Q: What does transition-state theory on r2SCAN+rVV10 give for the reaction [C8H17O3P]H* + MoO2Cl2 → [C8H17O3P]MoO2Cl* + HCl at a full inhibitor layer of octylphosphonic acid (bound by OctPO3H2 → OctPO3H2*; 4.5 per nm²) on OH-terminated amorphous Al2O3 (7.2 OH nm⁻²) (1.11 nm² surface unit cell, gas-phase pressure of 10 Pa) (remark: not checked against measurements; a chelated product may be lower; from a constrained structure, not a true saddle; one patch of a glass that a learned potential made; the constraint may raise the top; the products lie above the transition state; the reference layer relaxed to a lower form; the slab has a lower form; with estimated vibrations)?
A: The common logarithm of the net per-site reaction rate in s⁻¹ at 250 °C, competition from other reactions ignored is -10.1, the common logarithm of the net per-site reaction rate in s⁻¹ at 400 °C, competition from other reactions ignored is -7.6 and the common logarithm of the net per-site reaction rate in s⁻¹ at 550 °C, competition from other reactions ignored is -6.1.

Q: What does transition-state theory on rev-vdW-DF2//r2SCAN+rVV10 give for the reaction [C8H17S]* + HfCp(NMe2)3 → NMe2* + [C8H17S]Hf(C5H5)(NMe2)2 (HfCp(NMe2)3 = (cyclopentadienyl)tris(dimethylamido)hafnium) at a full inhibitor layer of 1-octanethiol (bound by OctSH → C8H17S* + ½ H2; 6.1 per nm²), less one molecule per cell, on clean W(110) (1.48 nm² surface unit cell, gas-phase pressure of 10 Pa) (remark: not checked against measurements; an inhibitor lifts off the surface, over an unknown barrier; from a constrained structure, not a true saddle; the final products' energy is unknown; with estimated vibrations)?
A: The common logarithm of the net per-site reaction rate in s⁻¹ at 150 °C, competition from other reactions ignored is -81.1, the common logarithm of the net per-site reaction rate in s⁻¹ at 250 °C, competition from other reactions ignored is -67.0 and the common logarithm of the net per-site reaction rate in s⁻¹ at 350 °C, competition from other reactions ignored is -57.4.

Task: estimate the transition-state theory on r2SCAN+rVV10 result for the reaction MoO2Br* + H2 → MoHOBr(OH)* on disordered RuO2 layer on Ru(0001), with 3.8 OH per nm² (a model of ruthenium's native oxide), carrying the product of O-H* + MoO2Br2 → O-MoO2Br* + HBr (1.57 nm² cell, gas at 10 Pa) (remark: not checked against measurements; one patch of a glass that a learned potential made; the product can fall back, so it assumes a further step that takes 1 s; with estimated vibrations).
Answer: common logarithm of the net per-site reaction rate in s⁻¹ at 150 °C, competition from other reactions ignored -15.2, common logarithm of the net per-site reaction rate in s⁻¹ at 250 °C, competition from other reactions ignored -14.5, common logarithm of the net per-site reaction rate in s⁻¹ at 350 °C, competition from other reactions ignored -14.1 and common logarithm of the net per-site reaction rate in s⁻¹ at 450 °C, competition from other reactions ignored -13.8

Task: estimate the transition-state theory on r2SCAN+rVV10 result for the reaction Ru(C5H5)Et(CO)2* + H2 → RuHEt(CO)2* + CpH on amorphous Si3N4 with 4.3 NH2 and 4.3 NH per nm², carrying the product of RuCpEt(CO)2 → RuC9H10O2* (with new covalent bonds) (1.16 nm² surface unit cell, gas-phase pressure of 10 Pa) (remark: not checked against measurements; its edge-sharing tetrahedra may be unusually reactive; one patch of a glass that a learned potential made; the reference surface relaxed to a lower form; the slab has a lower form).
Answer: common logarithm of the net per-site reaction rate in s⁻¹ at 150 °C, competition from other reactions ignored -16.6, common logarithm of the net per-site reaction rate in s⁻¹ at 250 °C, competition from other reactions ignored -12.8, common logarithm of the net per-site reaction rate in s⁻¹ at 350 °C, competition from other reactions ignored -10.2 and common logarithm of the net per-site reaction rate in s⁻¹ at 450 °C, competition from other reactions ignored -8.3

Task: estimate the transition-state theory on r2SCAN+rVV10 result for the reaction [C8H20NSi]* + HfCp(NMe2)3 → NMe2* + [C8H20NSi]Hf(C5H5)(NMe2)2* (HfCp(NMe2)3 = (cyclopentadienyl)tris(dimethylamido)hafnium) at a full inhibitor layer of butyl(dimethylamino)dimethylsilane (bound by SiMe2(nBu)(NMe2) → SiC8H20N* + ½ H2; 1.9 per nm²) on clean Ru(0001) (1.57 nm² surface unit cell, gas-phase pressure of 10 Pa) (remark: not checked against measurements; from a constrained structure, not a true saddle; the final products' energy is unknown; with estimated vibrations).
Answer: common logarithm of the net per-site reaction rate in s⁻¹ at 150 °C, competition from other reactions ignored -31.4, common logarithm of the net per-site reaction rate in s⁻¹ at 250 °C, competition from other reactions ignored -26.7 and common logarithm of the net per-site reaction rate in s⁻¹ at 350 °C, competition from other reactions ignored -23.5

Task: estimate the transition-state theory on r2SCAN+rVV10 result for the reaction Ru(EtCp)2 → Ru(EtCp)* + EtCp* (Ru(EtCp)2 = bis(ethylcyclopentadienyl)ruthenium) at a full inhibitor layer of imidazole (bound by imidazole → C3H3N2* + ½ H2; 6.1 per nm²) on clean Cu(111) (1.48 nm² surface unit cell, gas-phase pressure of 10 Pa) (remark: not checked against measurements; a surface atom is drawn up, over an unknown barrier; from a constrained structure, not a true saddle; the final products' energy is unknown; with estimated vibrations).
Answer: common logarithm of the net per-site reaction rate in s⁻¹ at 150 °C, competition from other reactions ignored -48.8, common logarithm of the net per-site reaction rate in s⁻¹ at 250 °C, competition from other reactions ignored -39.6 and common logarithm of the net per-site reaction rate in s⁻¹ at 350 °C, competition from other reactions ignored -33.3

Task: estimate the transition-state theory on r2SCAN+rVV10 result for the reaction [C7H6O]* + Ru(tmm)(CO)3 → [C7H6O]Ru(tmm)(CO)2* + CO (Ru(tmm)(CO)3 = tricarbonyl(trimethylenemethane)ruthenium) at a full inhibitor layer of benzaldehyde (bound by benzaldehyde → benzaldehyde*; 2.2 per nm²), less one molecule per cell, on TiN (100), bare (1.78 nm² surface unit cell, gas-phase pressure of 10 Pa) (remark: not checked against measurements; from a constrained structure, not a true saddle; the separated products may be too high; with estimated vibrations).
Answer: common logarithm of the net per-site reaction rate in s⁻¹ at 150 °C, competition from other reactions ignored -8.0, common logarithm of the net per-site reaction rate in s⁻¹ at 250 °C, competition from other reactions ignored -6.9 and common logarithm of the net per-site reaction rate in s⁻¹ at 350 °C, competition from other reactions ignored -6.2

Q: What does transition-state theory on HSE06-D3(BJ)//r2SCAN+rVV10 give for the reaction O-H* + HfCp(NMe2)3 → O-Hf(C5H5)(NMe2)2* + HNMe2 (HfCp(NMe2)3 = (cyclopentadienyl)tris(dimethylamido)hafnium) at a full inhibitor layer of 1-hexyne (bound by BuCCH + OH* → C6H9* + H2O; 5.0 per nm²), less one molecule per cell, on amorphous HfO2 with 6.7 OH per nm² (1.19 nm² cell, gas at 10 Pa) (remark: not checked against measurements; from a constrained structure, not a true saddle; one patch of a glass that a learned potential made; the final products' energy is unknown; with estimated vibrations)?
A: The common logarithm of the net per-site reaction rate in s⁻¹ at 150 °C, competition from other reactions ignored is -41.5, the common logarithm of the net per-site reaction rate in s⁻¹ at 250 °C, competition from other reactions ignored is -35.0 and the common logarithm of the net per-site reaction rate in s⁻¹ at 350 °C, competition from other reactions ignored is -30.5.

Task: estimate the transition-state theory on optB88-vdW//r2SCAN+rVV10 result for the reaction [C2H5O]* + Hf(NMe2)4 → NMe2* + [C2H5O]Hf(NMe2)3 (Hf(NMe2)4 = tetrakis(dimethylamido)hafnium) at a full inhibitor layer of ethanol (bound by EtOH + OH* → C2H5O* + H2O; 5.7 per nm²), less one molecule per cell, on wurtzite CoO(0001) with 5.7 bridging OH per nm² (a model of cobalt's native oxide) (1.40 nm² cell, gas at 10 Pa) (remark: not checked against measurements; from a constrained structure, not a true saddle; in the adsorbed product the ligand only bridges to the surface; other bonds change too; this method nearly closes the oxide's gap; with estimated vibrations).
Answer: common logarithm of the net per-site reaction rate in s⁻¹ at 150 °C, competition from other reactions ignored -10.3, common logarithm of the net per-site reaction rate in s⁻¹ at 250 °C, competition from other reactions ignored -9.4 and common logarithm of the net per-site reaction rate in s⁻¹ at 350 °C, competition from other reactions ignored -8.7

Task: estimate the transition-state theory on rev-vdW-DF2//r2SCAN+rVV10 result for the reaction MoF5* + H2 → MoHF4* + HF on amorphous MoO3 with 4.1 OH/nm² (native-oxide model for Mo) after O-H* + MoF6 → O-MoF5* + HF (1.46 nm² surface unit cell, gas-phase pressure of 10 Pa) (remark: not checked against measurements; from a constrained structure, not a true saddle; one patch of a glass that a learned potential made; the precursor's own reaction is doubtful; with estimated vibrations).
Answer: common logarithm of the net per-site reaction rate in s⁻¹ at 150 °C, competition from other reactions ignored -14.3, common logarithm of the net per-site reaction rate in s⁻¹ at 250 °C, competition from other reactions ignored -10.8, common logarithm of the net per-site reaction rate in s⁻¹ at 350 °C, competition from other reactions ignored -8.4 and common logarithm of the net per-site reaction rate in s⁻¹ at 450 °C, competition from other reactions ignored -6.7

Task: estimate the transition-state theory on r2SCAN+rVV10 result for the reaction [C6H6N]* + HfCl4 → Cl* + [C6H6N]HfCl3 at a full inhibitor layer of aniline (bound by aniline + OH* → C6H6N* + H2O; 3.3 per nm²) on hydroxyl-covered hexagonal La2O3(0001) (OH coverage 10.0 nm⁻²) (1.20 nm² surface unit cell, gas-phase pressure of 10 Pa) (remark: not checked against measurements; from a constrained structure, not a true saddle; in the adsorbed product the ligand only bridges to the surface; other bonds change too; the constraint may raise the top; the products lie above the transition state; the slab has a lower form; the surface has many forms, and lower ones may exist; with estimated vibrations).
Answer: common logarithm of the net per-site reaction rate in s⁻¹ at 150 °C, competition from other reactions ignored 2.8, common logarithm of the net per-site reaction rate in s⁻¹ at 250 °C, competition from other reactions ignored 1.9 and common logarithm of the net per-site reaction rate in s⁻¹ at 350 °C, competition from other reactions ignored 1.2

Task: estimate the transition-state theory on HSE06-D3(BJ)//r2SCAN+rVV10 result for the reaction MoH2(C5H5)* + H2 → MoH3* + CpH on methylated amorphous SiO2 (a model of SiOCH), with 2.8 Si-CH3 and 1.4 OH per nm², carrying the product of O-H* + MoCp2H2 → O-MoH2(C5H5)* + CpH (1.45 nm² surface unit cell, gas-phase pressure of 10 Pa) (remark: not checked against measurements; a higher saddle may lie on the way; an unconfirmed saddle; one patch of a glass that a learned potential made; the slab may have a lower form).
Answer: common logarithm of the net per-site reaction rate in s⁻¹ at 150 °C, competition from other reactions ignored -25.8, common logarithm of the net per-site reaction rate in s⁻¹ at 250 °C, competition from other reactions ignored -19.3, common logarithm of the net per-site reaction rate in s⁻¹ at 350 °C, competition from other reactions ignored -14.9 and common logarithm of the net per-site reaction rate in s⁻¹ at 450 °C, competition from other reactions ignored -11.7

Q: What does transition-state theory on rev-vdW-DF2//r2SCAN+rVV10 give for the reaction C6H11O* + H* → C6H12O at a full inhibitor layer of 3-hexyne (bound by hexyne + H* → C6H11*; 2.7 per nm²) on native oxide of tungsten, modeled as amorphous WO3 with 4.1 OH per nm² (1.46 nm² periodic slab model) (remark: r2SCAN+rVV10 missed its lab check on layers' densities and losses; one patch of a glass that a learned potential made; the loss may only thin the layer)?
A: The common logarithm of the net per-site reaction rate in s⁻¹ at 150 °C, competition from other reactions ignored is -6.7, the common logarithm of the net per-site reaction rate in s⁻¹ at 250 °C, competition from other reactions ignored is -3.0, the common logarithm of the net per-site reaction rate in s⁻¹ at 350 °C, competition from other reactions ignored is -0.5 and the common logarithm of the net per-site reaction rate in s⁻¹ at 450 °C, competition from other reactions ignored is 1.3.

Q: What does transition-state theory on r2SCAN+rVV10 give for the reaction MoCl5 → MoCl4* + Cl* (opening one of the surface's Si-Si bonds) on Si(100)-(2×1), with one Cl on each dimer atom (1.18 nm² cell, gas at 10 Pa) (remark: this method missed its lab check on sticking probabilities; a spin crossing wasn't calculated; an upper limit; the path runs on past a lower product; the product can fall back, so it assumes a further step that takes 1 s; with estimated vibrations)?
A: The common logarithm of the net per-site reaction rate in s⁻¹ at 150 °C, competition from other reactions ignored is -23.8, the common logarithm of the net per-site reaction rate in s⁻¹ at 250 °C, competition from other reactions ignored is -21.7, the common logarithm of the net per-site reaction rate in s⁻¹ at 350 °C, competition from other reactions ignored is -20.3 and the common logarithm of the net per-site reaction rate in s⁻¹ at 450 °C, competition from other reactions ignored is -19.2.

Task: estimate the transition-state theory on r2SCAN+rVV10 result for the reaction Hf(NMe2)4 → Hf(NMe2)3* + NMe2* (Hf(NMe2)4 = tetrakis(dimethylamido)hafnium) at a full inhibitor layer of aniline (bound by aniline → C6H6N* + H*; 2.7 per nm²), less one molecule per cell, on adsorbate-free (010) face of NiSi (Miller indices referred to the Pnma cell with b shortest) (1.13 nm² surface unit cell, gas-phase pressure of 10 Pa) (remark: not checked against measurements; an unconfirmed saddle; the product can fall back, so it assumes a further step that takes 1 s; the slab has a lower form; with estimated vibrations).
Answer: common logarithm of the net per-site reaction rate in s⁻¹ at 150 °C, competition from other reactions ignored -5.4, common logarithm of the net per-site reaction rate in s⁻¹ at 250 °C, competition from other reactions ignored -8.3 and common logarithm of the net per-site reaction rate in s⁻¹ at 350 °C, competition from other reactions ignored -10.3

Task: estimate the transition-state theory on ωB97M-V//r2SCAN+rVV10 result for the reaction O-[C3H9Si]* + HfCl4 → O-HfCl3* + [C3H9Si]Cl at a full inhibitor layer of (dimethylamino)trimethylsilane (bound by SiMe3(NMe2) + H* → SiC3H9* + C2H7N; 3.3 per nm²), less one molecule per cell, on Si0.5Ge0.5(100) with OH on each dimer's Si and H on its Ge, on alternate sides of the row (1.22 nm² surface unit cell, gas-phase pressure of 10 Pa) (remark: not checked against measurements; one random arrangement of the alloy; with estimated vibrations).
Answer: common logarithm of the net per-site reaction rate in s⁻¹ at 150 °C, competition from other reactions ignored -14.6, common logarithm of the net per-site reaction rate in s⁻¹ at 250 °C, competition from other reactions ignored -10.3 and common logarithm of the net per-site reaction rate in s⁻¹ at 350 °C, competition from other reactions ignored -8.7

Task: estimate the transition-state theory on rev-vdW-DF2//r2SCAN+rVV10 result for the reaction Ru(EtCp)2 → C14H17Ru* + H* (by C-H scission; Ru(EtCp)2 = bis(ethylcyclopentadienyl)ruthenium) at a full inhibitor layer of aniline (bound by aniline → C6H6N* + ½ H2; 4.3 per nm²), less one molecule per cell, on NiAl (110), bare (0.92 nm² surface unit cell, gas-phase pressure of 10 Pa) (remark: not checked against measurements; assumes that the H is carried off; crowded by its periodic images; with estimated vibrations).
Answer: common logarithm of the net per-site reaction rate in s⁻¹ at 150 °C, competition from other reactions ignored -14.1, common logarithm of the net per-site reaction rate in s⁻¹ at 250 °C, competition from other reactions ignored -11.5 and common logarithm of the net per-site reaction rate in s⁻¹ at 350 °C, competition from other reactions ignored -9.7

Q: What does transition-state theory on HSE06-D3(BJ)//r2SCAN+rVV10 give for the reaction MoCl5 → MoCl4* + Cl* at a full inhibitor layer of trimethoxy(propyl)silane (bound by Si(nPr)(OMe)3 + H* → SiC5H13O2* + CH4O; 1.6 per nm²) on OH-terminated amorphous Ta2O5 (4.7 OH nm⁻²) (1.27 nm² surface unit cell, gas-phase pressure of 10 Pa) (remark: not checked against measurements; from a constrained structure, not a true saddle; in the adsorbed product the ligand only bridges to the surface; no saddle was found; one patch of a glass that a learned potential made; the product can fall back, so it assumes a further step that takes 1 s; the slab has a lower form; with estimated vibrations)?
A: The common logarithm of the net per-site reaction rate in s⁻¹ at 250 °C, competition from other reactions ignored is -2.1, the common logarithm of the net per-site reaction rate in s⁻¹ at 400 °C, competition from other reactions ignored is -4.6 and the common logarithm of the net per-site reaction rate in s⁻¹ at 550 °C, competition from other reactions ignored is -6.2.

Q: What does transition-state theory on r2SCAN+rVV10 give for the reaction C3H9Si* → CH3* + C2H6Si* at a full inhibitor layer of (diethylamino)trimethylsilane (bound by SiMe3(NEt2) → C4H10N* + SiC3H9*; 1.3 per nm²) on clean Mo(110) (1.54 nm² periodic slab model) (remark: this method missed its lab check on layers' densities and losses; faster ways of decomposing weren't searched; the product can fall back, so it assumes a further step that takes 1 s; the products may lie far above their lowest places; with estimated vibrations)?
A: The common logarithm of the net per-site reaction rate in s⁻¹ at 150 °C, competition from other reactions ignored is -0.2, the common logarithm of the net per-site reaction rate in s⁻¹ at 250 °C, competition from other reactions ignored is -0.2, the common logarithm of the net per-site reaction rate in s⁻¹ at 350 °C, competition from other reactions ignored is -0.3 and the common logarithm of the net per-site reaction rate in s⁻¹ at 450 °C, competition from other reactions ignored is -0.3.

Q: What does transition-state theory on optB88-vdW//r2SCAN+rVV10 give for the reaction HfCl4 → HfCl3* + Cl* at a full inhibitor layer of pyridine (bound by pyridine → C5H4N* + ½ H2; 5.2 per nm²) on uncovered cubic TaN(100) in a distorted form (1.54 nm² surface unit cell, gas-phase pressure of 10 Pa) (remark: not checked against measurements; from a constrained structure, not a true saddle; its electronic state is in doubt; the ideal slab's distortion is peculiar to this cell; the product can fall back, so it assumes a further step that takes 1 s; the reference layer relaxed to a lower form; the top may be a constrained point on the way into the layer; with estimated vibrations)?
A: The common logarithm of the net per-site reaction rate in s⁻¹ at 150 °C, competition from other reactions ignored is -32.5, the common logarithm of the net per-site reaction rate in s⁻¹ at 250 °C, competition from other reactions ignored is -29.0 and the common logarithm of the net per-site reaction rate in s⁻¹ at 350 °C, competition from other reactions ignored is -26.6.

Q: What does transition-state theory on rev-vdW-DF2//r2SCAN+rVV10 give for the reaction HfCp(NMe2)3 → Hf(NMe2)3* + C5H5* (HfCp(NMe2)3 = (cyclopentadienyl)tris(dimethylamido)hafnium) on uncovered WC(0001) terminated by W (0.88 nm² surface unit cell, gas-phase pressure of 10 Pa) (remark: this method missed its lab check on sticking probabilities; a higher saddle may lie on the way; crowded by its periodic images; the product can fall back, so it assumes a further step that takes 1 s; with estimated vibrations)?
A: The common logarithm of the net per-site reaction rate in s⁻¹ at 150 °C, competition from other reactions ignored is -3.6, the common logarithm of the net per-site reaction rate in s⁻¹ at 250 °C, competition from other reactions ignored is -2.9, the common logarithm of the net per-site reaction rate in s⁻¹ at 350 °C, competition from other reactions ignored is -2.5 and the common logarithm of the net per-site reaction rate in s⁻¹ at 450 °C, competition from other reactions ignored is -2.3.

Q: What does transition-state theory on rev-vdW-DF2//r2SCAN+rVV10 give for the reaction [C4H9S]* + MoO2Cl2 → Cl* + [C4H9S]MoO2Cl at a full inhibitor layer of butanethiol (bound by BuSH + OH* → C4H9S* + H2O; 5.5 per nm²), less one molecule per cell, on hydroxylated wurtzite ZnO(0001) (5.6 bridging OH/nm²) (1.44 nm² surface unit cell, gas-phase pressure of 10 Pa) (remark: not checked against measurements; from a constrained structure, not a true saddle; in the adsorbed product the ligand only bridges to the surface; other bonds change too; the polar slab has an unscreened field; the separated products may be too high; the top may be a constrained point on the way into the layer; with estimated vibrations)?
A: The common logarithm of the net per-site reaction rate in s⁻¹ at 250 °C, competition from other reactions ignored is -7.4, the common logarithm of the net per-site reaction rate in s⁻¹ at 400 °C, competition from other reactions ignored is -6.1 and the common logarithm of the net per-site reaction rate in s⁻¹ at 550 °C, competition from other reactions ignored is -5.2.